Simulation summary

Si<sub>2</sub>CN<sub>4</sub> (Aea2, orthorhombic), Y-for-Si substitution (YSi) by DD-RSH-CAM => nearest-neighbour Y–N distance, charge state -1 2.17 Å, displacement of Y from the lattice site in charge state -1 0.55 Å